SnPtMo2S8 in P-6m2; r²SCAN+D3(BJ) (remark: without LO-TO splitting); highest-frequency Γ mode without LO–TO splitting: 443 cm^-1
Nb3CrMo4 in P4/mmm; PET-OMat-S (machine-learned potential); volume per atom: 16.2 Å^3/atom
Zr₄W in No. 87; PET-OMat-S (machine-learned potential); volume per atom: 21.6 Å^3/atom
CsMgAgTe2 in I-4m2; PET-OMAD-S+D3(BJ) (machine-learned potential) (remark: without LO-TO splitting); highest-frequency Γ mode without LO–TO splitting: 262 cm^-1
Mg3Mn3Se4Te2 in P3m1; DFT-LDA (remark: not the ground state; doubtful: the gap is so narrow that the bands may be inverted); effective mass of electrons: 0.09 m0
SnGeSi₄ in No. 8; r²SCAN; a: 13.25 Å; cell parameter along the b axis: 3.997 Å; cell length c: 5.674 Å; density ρ: 3.712 g/cm^3; average nearest-neighbor distance: 2.396 Å; conventional unit-cell parameter β: 115.2 deg
Ca₂AlSi₃ in No. 44; optB88-vdW; ΔEf: -0.40 eV atom⁻¹
Ga4AlAs5 in I-4; HSE; computed minimum direct band gap: 1.668 eV [experiment: Al0.2Ga0.8As (alloy, F-43m): band gap = 1.76 eV (film, low temperature, -400 mV bias, photocurrent onset)]
Mg₃ZnO₄ in No. 187, -0.75% biaxial strain in the (0001) plane; DFT-LDA; energy difference ΔE with respect to the unstrained lattice: 1.137 meV atom⁻¹; average in-plane stress (σxx + σyy)/2 (tensile > 0): -2.260 GPa
GeSnS₂ in No. 12; DFT-LDA; lowest zone-centre optic mode frequency (negative when imaginary): -80.98 cm^-1
InAl₃Sb₄ in No. 156, +3% biaxial strain in the (11-20) plane; GGA-PBEsol; energy difference ΔE with respect to the unstrained lattice: 17.02 meV atom⁻¹; average in-plane stress (σxx + σyy)/2 (tensile > 0): 2.911 GPa
CaMgIn₂ in No. 225; PET-OMAD-S (machine-learned potential); volume per atom: 24.3 Å^3/atom